DFT results

* (2×2)-O/Ru(0001) (0.25 ML, hcp hollow), C atom (in C14H17Ru; bonded to 3 H and C) of the adsorbed product of the step Ru(EtCp)2 → C14H17Ru* + H* (Ru(EtCp)2 dissociates at a C-H bond of an ethyl's CH3), coverage 0.99 per nm²: r²SCAN on r²SCAN+rVV10 geometries (remark: the product may have lower forms) Bader charge of C (ground state) 0.07 e, Bader charge of C (with the core hole, counting its charge) -1.10 e, adsorbate's gain of Bader electrons with the core hole (which overstates the charge transfer) 0.37
* beta-Ga2O3 (C2/m) containing 3.2×10²¹ antimony atoms per cubic centimeter in place of 8.33% of its gallium atoms, periodic array of neutral dopants, site beside 6 O, at the undoped r2SCAN lattice, site symmetry m, no spin-orbit coupling: TASK on r²SCAN geometries (remark: not checked against measurements) computed mean energy of the impurity band in the gap (above the valence band edge) 2.56 eV, computed bottom of the impurity band in the gap (above the valence band edge) 2.06 eV, computed top of the impurity band in the gap (above the valence band edge) 2.74 eV, filling of the impurity band in the gap 100 %, share on Sb of the impurity band in the gap 35 %, share on Sb's neighbors of the impurity band in the gap 55 %
* reaction Al(N(CH3)2)(EtCp)* → Al(EtCp)* + N(CH3)2* on Al/Ni-terminated NiAl(110): r²SCAN+rVV10//rev-vdW-DF2 (remark: this method puts whole depositions too far uphill) reaction energy (each species adsorbed separately) 0.34 eV
* bare (-111) surface of monoclinic ZrO2, etch step COF2(g) → COF (on 1 O and 1 Zr) + F (on 1 Zr) (COF2 breaking its C-F bond), 1.33 nm² cell: RPBE//r²SCAN+rVV10 (remark: not checked against measurements) adsorption energy before reaction (negative if bound) 0.20 eV, reaction energy (from the separated reactants to the product) -1.83 eV
* post-reaction complex of the silylation HfF4 + SiH4 → Hf(SiH3)F3 + HF in the gas phase, singlet: ωB97X-D3(BJ) Hf-F distance (bond that the reaction breaks) 2.40 Å, Hf-F Mayer bond order (bond that the reaction breaks) 0.23, H-Si distance (bond that the reaction breaks) 2.39 Å, H-Si Mayer bond order (bond that the reaction breaks) 0.06, Hf-Si distance (bond that the reaction forms) 2.75 Å, Hf-Si Mayer bond order (bond that the reaction forms) 0.83
* H abstraction from adsorbed cyclo[CH(SiH)CHCHCHCH] giving adsorbed cyclo[CH(Si)CHCHCHCH] and adsorbed H on Ni-terminated δ-Ni2Si(100) (b < a < c setting): rev-vdW-DF2 (remark: not checked against measurements) reaction energy (each species adsorbed separately) -0.16 eV
* a shorted capacitor of tetragonal (P4mm) PbTiO3 (001) between Rh(001) electrodes, 17 cation planes thick, ending in TiO2, fcc Rh strained to fit the film, abrupt single-domain model: r²SCAN+rVV10 (remark: not checked against measurements; carriers spilled into the film in r2SCAN+rVV10, so barriers and fields reflect a pinned band edge, not the interface) out-of-plane polarization in the film's middle as a share of the bulk's 81 %
* amorphous SiO2 with 4.1 OH per 100 Å² of surface, bis(cyclopentadienyl)ruthenium adsorbed on a full inhibitor layer of (dimethylamino)trimethylsilane (bound by SiMe3(NMe2) + H* → SiC3H9* + C2H7N; 2.8 per nm²), less one molecule per cell,, 1.45 nm² cell: r²SCAN+rVV10 (remark: one patch of a glass that a learned potential made; the slab has a lower form) shortest distance from the molecule's C to an inhibitor's H 2.65 Å, height of the precursor's Ru above the undisturbed layer's top heavy atom 1.0 Å, net Bader charge of the adsorbed molecule 0.01 e